ωB97X-D3(BJ) predicts that gaseous SiMe3(NHMe)⁺ (doublet, cation of: trimethyl(methylamino)silane) has a largest angle subtended at Si by C and N of 104 degrees.